compound, symmetry, case, functional, remark, substitution energy [eV]
CaLa2Cu3, P4/mmm, "Hf substituting for La, 1 in 8", rMS-RPBEl, doubtful: it includes the strain energy of another functional's geometry, 0.07